{"formula": "Zr3N4", "sg": "#220", "xc": "r2SCAN meta-GGA", "bulk modulus [GPa]": 127, "lab value": "Zr3N4 (cubic (c-Zr3N4), I-43d): bulk modulus = 219 GPa"}
{"formula": "BN", "sg": "#216", "case": "(110) surface, t_film = 16.7 Å", "xc": "DFT-LDA", "surface energy [J/m2]": 3.48}
{"formula": "AlHf2VO8", "sg": "I-4", "case": "neutral Hf vacancy (site 1 of 2), 24-atom cell", "xc": "DFT (PBE)", "net spin moment of the cell [μB]": 4, "largest spin moment on one atom [μB]": 0.591}
{"formula": "LaTiTaO6", "sg": "#149", "xc": "DFT (PBE)", "formation energy [eV/atom]": -3.16}
{"formula": "ordered Mg0.5Zn0.5Cl2", "sg": "#12", "xc": "PBE+D3(BJ)", "formation energy [eV/atom]": -1.59}
{"formula": "Sc4In2AlGaN8", "sg": "#42", "xc": "rev-vdW-DF2", "remark": "doubtful", "hole mass (harmonic mean over directions) [m_e]": 0.587}
{"formula": "rhombohedral GaLaO3", "xc": "DFT (PBEsol)", "remark": "doubtful: it includes the strain energy of another functional's geometry", "formation energy [eV/atom]": -2.81}
{"formula": "NaLaTe2", "sg": "#166", "case": "(10-10) surface, t_film = 5.3 Å", "xc": "DFT (PBEsol)", "electron affinity [eV]": 3.99}